According to r2SCAN, intermetallic Zr4In5Al2 (P2/m, no. 10) has an average Bader charge of Zr of 1.02 e, an average Bader charge of In of -0.62 e and an average Bader charge of Al of -0.49 e.
At the r2SCAN level, intermetallic Sc4MgRh2 (R-3m, no. 166) shows an average Bader charge of Sc of 1.38 e, an average Bader charge of Mg of 1.37 e and an average Bader charge of Rh of -3.44 e.
At the r2SCAN level, K2YbHgF6 (C2) shows an average Bader charge of K of 0.90 e, an average Bader charge of Yb of 2.22 e, an average Bader charge of Hg of 0.83 e and an average Bader charge of F of -0.81 e.
According to r²SCAN+U, In2CrSbO8 (Cmmm, no. 65) has an average Bader charge of In of 2.04 e, an average Bader charge of Cr of 2.23 e, an average Bader charge of Sb of 3.07 e and an average Bader charge of O of -1.17 e.
According to r²SCAN+rVV10, Al2SbAs (I-42d) has an average Bader charge of Al of 1.95 e, an average Bader charge of Sb of -1.84 e and an average Bader charge of As of -2.07 e.
At the r2SCAN level, intermetallic TiIrAl (P-62m, no. 189) shows an average Bader charge of Ti of 1.47 e, an average Bader charge of Ir of -3.24 e and an average Bader charge of Al of 1.78 e.
According to r2SCAN, intermetallic TiNbFe2 (P4/mmm, no. 123) has an average Bader charge of Ti of 1.23 e, an average Bader charge of Nb of 0.78 e and an average Bader charge of Fe of -1.00 e.
At the r2SCAN level, Zr2Co3Ge4 (zirconium cobalt germanide) (Cmce, no. 64) shows an average Bader charge of Zr of 1.55 e, an average Bader charge of Co of -0.37 e and an average Bader charge of Ge of -0.50 e.